Relaxed structures from a DFT study of the reaction PH2C(CH3)3(g) → PHC(CH3)3* + H* (dissociative adsorption; PHC(CH3)3 goes to the Al atom and H to the As atom) at two bonded surface atoms (bare Al and bare As) on clean AlAs(110)

They can include metastable forms, forms that only their symmetry keeps from distorting, and reference structures, such as a clean host or a free molecule. Many lattices were held, and may come from another functional. Learned potentials proposed many of the starting structures, and made any amorphous part.

A slab (30 Al, 30 As, 4 C, 23 H and 1 P atoms), relaxed in r2SCAN+rVV10 with the first 24 atoms held:
88
Lattice="12.0183 0 0 0 11.331 0 0 0 27.5" pbc="T T F"
H 0 0.912 6
H 4.006 0.912 6
H 8.012 0.912 6
H 2.003 3.366 6.041
H 6.009 3.366 6.041
H 10.015 3.366 6.041
H 0 6.578 6
H 4.006 6.578 6
H 8.012 6.578 6
H 2.003 9.031 6.041
H 6.009 9.031 6.041
H 10.015 9.031 6.041
Al 0 0 7.29
Al 4.006 0 7.29
Al 8.012 0 7.29
As 2.003 4.249 7.29
As 6.009 4.249 7.29
As 10.015 4.249 7.29
Al 0 5.665 7.29
Al 4.006 5.665 7.29
Al 8.012 5.665 7.29
As 2.003 9.915 7.29
As 6.009 9.915 7.29
As 10.015 9.915 7.29
As 0.001 1.343 9.315
As 4.006 1.347 9.312
As 8.012 1.348 9.312
Al 2.003 2.762 9.263
Al 6.008 2.763 9.268
Al 10.017 2.76 9.266
As 0 7.013 9.314
As 4.006 7.002 9.326
As 8.011 7.009 9.317
Al 2.008 8.421 9.264
Al 6.005 8.419 9.259
Al 10.013 8.421 9.261
As 2.003 4.163 11.284
As 6.008 4.161 11.296
As 10.019 4.159 11.295
Al 0.003 5.591 11.289
Al 4.006 5.588 11.318
Al 8.013 5.584 11.293
As 2.004 9.814 11.297
As 6.007 9.817 11.283
As 10.011 9.809 11.293
Al 4.005 11.247 11.278
Al 8.012 11.242 11.276
Al 12.014 11.237 11.281
As 0.002 1.353 13.271
As 4.002 1.374 13.265
As 8.008 1.37 13.26
Al 1.997 2.79 13.345
As 0.005 7.02 13.304
As 4.007 7 13.33
As 8.007 7.016 13.305
Al 5.996 8.436 13.349
Al 6.004 2.795 13.371
Al 10.017 2.775 13.362
Al 2.02 8.435 13.371
Al 10.015 8.433 13.368
Al 8 5.149 14.844
Al 12.017 5.146 14.832
Al 0.005 10.845 14.823
Al 4.005 10.862 14.804
Al 8.037 10.861 14.802
Al 4.007 5.347 15.128
As 1.987 3.975 15.47
As 6.01 3.986 15.501
As 10.009 3.992 15.5
As 2.014 9.687 15.501
As 6.024 9.713 15.451
As 10.02 9.68 15.497
H 6.444 7.297 17.334
P 3.688 6.161 17.449
H 2.401 6.687 17.693
H 4.497 8.975 17.678
H 3.531 4.904 18.068
H 6.489 5.79 18.279
C 6.223 6.851 18.308
C 4.756 7.057 18.692
C 4.385 8.539 18.673
H 3.357 8.699 19.01
H 6.86 7.341 19.052
H 5.057 9.081 19.348
H 4.759 5.416 20.137
C 4.478 6.471 20.078
H 3.423 6.565 20.353
H 5.068 7.02 20.82

A slab (30 Al, 30 As, 4 C, 23 H and 1 P atoms), relaxed in r2SCAN+rVV10 with the first 24 atoms held:
88
Lattice="12.0183 0 0 0 11.331 0 0 0 27.5" pbc="T T F"
H 0 0.912 6
H 4.006 0.912 6
H 8.012 0.912 6
H 2.003 3.366 6.041
H 6.009 3.366 6.041
H 10.015 3.366 6.041
H 0 6.578 6
H 4.006 6.578 6
H 8.012 6.578 6
H 2.003 9.031 6.041
H 6.009 9.031 6.041
H 10.015 9.031 6.041
Al 0 0 7.29
Al 4.006 0 7.29
Al 8.012 0 7.29
As 2.003 4.249 7.29
As 6.009 4.249 7.29
As 10.015 4.249 7.29
Al 0 5.665 7.29
Al 4.006 5.665 7.29
Al 8.012 5.665 7.29
As 2.003 9.915 7.29
As 6.009 9.915 7.29
As 10.015 9.915 7.29
Al 2.007 2.752 9.246
As 0.001 1.34 9.319
As 4.008 1.34 9.317
As 8.008 1.35 9.312
Al 6.006 2.765 9.267
Al 10.015 2.757 9.264
As -0.001 7.02 9.307
As 4.007 6.996 9.34
As 8.01 7.007 9.318
Al 2.014 8.422 9.267
Al 6.003 8.418 9.259
Al 10.008 8.421 9.257
As 2.008 4.183 11.244
As 6.009 4.163 11.292
As 10.014 4.162 11.293
Al 8.007 5.591 11.301
Al 12.011 5.59 11.271
As 2.009 9.802 11.309
As 6.013 9.805 11.289
As 10 9.815 11.282
Al 4.013 11.232 11.281
Al 12.015 11.221 11.278
Al 8.004 11.25 11.278
Al 4.022 5.601 11.356
Al 2.001 2.712 13.203
As 12.002 1.341 13.272
As 4.026 1.359 13.271
As 7.998 1.378 13.263
As 8.001 7.003 13.323
As 12.016 7.055 13.26
Al 6.003 2.83 13.382
Al 10.008 2.778 13.355
As 4.015 6.957 13.405
Al 2.055 8.43 13.398
Al 5.982 8.427 13.363
Al 9.991 8.448 13.356
Al 11.848 5.24 14.811
Al 0.005 10.822 14.818
Al 4.008 10.843 14.818
Al 8.025 10.862 14.803
Al 7.976 5.139 14.88
As 2.017 4.244 15.13
As 6.023 3.956 15.533
As 9.984 3.961 15.53
Al 4.171 5.563 15.489
As 2.009 9.688 15.517
As 6.028 9.705 15.462
As 10.012 9.678 15.487
H 1.796 3.283 16.273
H 6.333 7.154 17.29
H 2.526 6.976 17.411
H 4.435 8.87 17.639
P 3.515 5.995 17.696
H 6.385 5.684 18.292
C 6.154 6.754 18.294
C 4.718 7.019 18.746
C 4.388 8.506 18.666
H 6.855 7.246 18.98
H 3.386 8.709 19.056
H 5.108 9.082 19.263
C 4.556 6.545 20.196
H 4.794 5.483 20.3
H 3.533 6.697 20.552
H 5.231 7.114 20.846

A slab (30 Al, 30 As, 4 C, 23 H and 1 P atoms), relaxed in r2SCAN+rVV10 with the first 24 atoms held:
88
Lattice="12.0183 0 0 0 11.331 0 0 0 27.5" pbc="T T F"
H 0 0.912 6
H 4.006 0.912 6
H 8.012 0.912 6
H 2.003 3.366 6.041
H 6.009 3.366 6.041
H 10.015 3.366 6.041
H 0 6.578 6
H 4.006 6.578 6
H 8.012 6.578 6
H 2.003 9.031 6.041
H 6.009 9.031 6.041
H 10.015 9.031 6.041
Al 0 0 7.29
Al 4.006 0 7.29
Al 8.012 0 7.29
As 2.003 4.249 7.29
As 6.009 4.249 7.29
As 10.015 4.249 7.29
Al 0 5.665 7.29
Al 4.006 5.665 7.29
Al 8.012 5.665 7.29
As 2.003 9.915 7.29
As 6.009 9.915 7.29
As 10.015 9.915 7.29
As 4.006 1.348 9.313
As 8.013 1.345 9.315
As 12.017 1.347 9.314
Al 2.002 2.762 9.267
Al 6.01 2.761 9.264
Al 10.014 2.762 9.265
As 0 7.011 9.316
As 4.006 7.004 9.321
As 8.011 7.012 9.315
Al 2.007 8.421 9.261
Al 6.005 8.421 9.262
Al 10.015 8.422 9.262
As 2.002 4.159 11.295
As 6.01 4.162 11.287
As 10.016 4.162 11.294
Al 0.003 5.589 11.292
Al 4.005 5.586 11.306
Al 8.012 5.589 11.29
As 2.003 9.817 11.29
As 6.007 9.817 11.293
As 10.014 9.811 11.297
Al 4.005 11.247 11.278
Al 8.013 11.241 11.279
Al 12.015 11.241 11.277
As 0.003 1.359 13.267
As 4.005 1.372 13.267
As 8.009 1.365 13.266
As 0.007 7.018 13.307
As 4.006 6.993 13.31
As 8.008 7.022 13.303
Al 2.002 2.791 13.37
Al 6.006 2.794 13.357
Al 10.017 2.776 13.358
Al 2.022 8.433 13.356
Al 5.99 8.433 13.361
Al 10.018 8.435 13.372
Al 0.012 5.145 14.84
Al 8.008 5.15 14.831
Al 4.01 10.864 14.812
Al 8.033 10.86 14.816
Al 12.011 10.851 14.817
Al 4.004 5.349 15.128
As 2.001 3.979 15.497
As 6.013 3.988 15.48
As 10.015 3.993 15.495
As 2.006 9.698 15.479
As 6.021 9.709 15.479
As 10.019 9.678 15.504
H 4.313 8.062 17.044
P 3.837 6.74 17.156
H 2.486 6.976 17.478
H 6.469 5.571 17.908
H 4.472 4.06 18.264
H 6.42 7.275 18.411
C 6.085 6.263 18.662
C 4.561 6.181 18.772
C 4.114 4.743 19.039
H 3.024 4.662 19.092
H 6.526 5.988 19.626
H 4.354 8.155 19.686
C 4.06 7.119 19.874
H 4.526 4.414 19.999
H 2.972 7.08 19.971
H 4.497 6.812 20.831

A slab (30 Al, 30 As, 4 C, 23 H and 1 P atoms), relaxed in r2SCAN+rVV10 with the first 24 atoms held:
88
Lattice="12.0183 0 0 0 11.331 0 0 0 27.5" pbc="T T F"
H 0 0.912 6
H 4.006 0.912 6
H 8.012 0.912 6
H 2.003 3.366 6.041
H 6.009 3.366 6.041
H 10.015 3.366 6.041
H 0 6.578 6
H 4.006 6.578 6
H 8.012 6.578 6
H 2.003 9.031 6.041
H 6.009 9.031 6.041
H 10.015 9.031 6.041
Al 0 0 7.29
Al 4.006 0 7.29
Al 8.012 0 7.29
As 2.003 4.249 7.29
As 6.009 4.249 7.29
As 10.015 4.249 7.29
Al 0 5.665 7.29
Al 4.006 5.665 7.29
Al 8.012 5.665 7.29
As 2.003 9.915 7.29
As 6.009 9.915 7.29
As 10.015 9.915 7.29
As 0 1.345 9.315
As 4.007 1.348 9.313
As 8.013 1.346 9.314
Al 2.003 2.761 9.265
Al 6.01 2.762 9.264
Al 10.016 2.761 9.265
As 0.001 7.012 9.315
As 4.007 7.004 9.321
As 8.012 7.011 9.316
Al 2.007 8.421 9.262
Al 6.006 8.421 9.261
Al 10.016 8.422 9.262
As 2.001 4.161 11.289
As 6.011 4.16 11.289
As 10.015 4.161 11.294
Al 0 5.59 11.291
Al 4.006 5.585 11.305
Al 8.011 5.589 11.292
As 2.005 9.815 11.294
As 6.009 9.818 11.289
As 10.017 9.809 11.297
Al 0 11.24 11.28
Al 4.006 11.247 11.279
Al 8.017 11.24 11.277
As 0.006 1.363 13.268
As 4.008 1.372 13.267
As 8.014 1.357 13.265
As 0.005 7.021 13.304
As 4.008 6.994 13.309
As 8.006 7.018 13.308
Al 2.008 2.795 13.361
Al 6.015 2.787 13.358
Al 10.018 2.775 13.358
Al 2.022 8.432 13.363
Al 5.991 8.435 13.355
Al 10.014 8.435 13.373
Al 8.008 5.141 14.835
Al 0.009 5.152 14.837
Al 4 10.864 14.812
Al 8.02 10.852 14.817
Al 12.001 10.859 14.819
Al 4.017 5.345 15.122
As 2.005 3.991 15.487
As 6.02 3.971 15.483
As 10.021 3.991 15.497
As 1.993 9.704 15.483
As 6.006 9.701 15.477
As 10.012 9.68 15.505
H 3.65 7.987 17.141
P 4.243 6.707 17.157
H 5.594 7.054 17.356
H 1.781 5.348 18.086
H 3.892 3.941 18.186
H 1.778 7.012 18.709
C 2.198 6.011 18.849
C 3.728 6.028 18.806
H 5.379 4.594 18.892
C 4.287 4.611 18.954
H 1.873 5.642 19.828
H 3.912 7.969 19.792
H 3.996 4.216 19.933
C 4.279 6.944 19.9
H 5.372 6.967 19.894
H 3.954 6.571 20.877

A slab (30 Al, 30 As, 4 C, 23 H and 1 P atoms), relaxed in r2SCAN+rVV10 with the first 24 atoms held:
88
Lattice="12.0183 0 0 0 11.331 0 0 0 27.5" pbc="T T F"
H 0 0.912 6
H 4.006 0.912 6
H 8.012 0.912 6
H 2.003 3.366 6.041
H 6.009 3.366 6.041
H 10.015 3.366 6.041
H 0 6.578 6
H 4.006 6.578 6
H 8.012 6.578 6
H 2.003 9.031 6.041
H 6.009 9.031 6.041
H 10.015 9.031 6.041
Al 0 0 7.29
Al 4.006 0 7.29
Al 8.012 0 7.29
As 2.003 4.249 7.29
As 6.009 4.249 7.29
As 10.015 4.249 7.29
Al 0 5.665 7.29
Al 4.006 5.665 7.29
Al 8.012 5.665 7.29
As 2.003 9.915 7.29
As 6.009 9.915 7.29
As 10.015 9.915 7.29
As 0 1.345 9.315
As 4.006 1.349 9.312
As 8.012 1.348 9.313
Al 2.003 2.761 9.263
Al 6.009 2.764 9.267
Al 10.016 2.761 9.265
As 0 7.014 9.314
As 4.006 7.003 9.326
As 8.011 7.01 9.316
Al 2.008 8.422 9.263
Al 6.005 8.42 9.258
Al 10.013 8.423 9.262
As 2.001 4.163 11.286
As 6.009 4.161 11.295
As 10.019 4.161 11.293
Al 0.001 5.592 11.288
Al 4.005 5.587 11.315
Al 8.012 5.586 11.291
As 2.004 9.817 11.295
As 6.008 9.821 11.281
As 10.012 9.813 11.295
Al 4.006 11.249 11.278
Al 8.013 11.246 11.278
Al 12.016 11.241 11.28
As 0.004 1.355 13.273
As 4.005 1.375 13.267
As 8.011 1.373 13.264
As 0.005 7.025 13.299
As 4.009 7.005 13.322
As 8.009 7.02 13.301
Al 5.997 8.439 13.343
Al 2.001 2.792 13.35
Al 6.006 2.798 13.372
Al 10.02 2.779 13.36
Al 2.02 8.437 13.365
Al 10.015 8.437 13.369
Al 0.002 5.154 14.829
Al 8.003 5.155 14.84
Al 0.003 10.845 14.824
Al 4.003 10.861 14.804
Al 8.038 10.862 14.804
Al 4.011 5.357 15.123
As 6.023 9.714 15.446
As 1.992 3.986 15.472
As 6.013 3.995 15.499
As 10.013 3.998 15.496
As 2.012 9.685 15.497
As 10.02 9.679 15.501
H 6.447 7.397 17.34
P 3.724 6.174 17.45
H 2.416 6.63 17.722
H 4.462 9.025 17.658
H 3.642 4.908 18.067
H 6.535 5.908 18.312
C 6.232 6.96 18.32
C 4.757 7.121 18.688
C 4.335 8.59 18.651
H 3.29 8.713 18.952
H 6.845 7.485 19.061
H 4.962 9.158 19.346
H 4.811 5.496 20.147
C 4.487 6.537 20.077
H 3.427 6.589 20.339
H 5.046 7.117 20.821
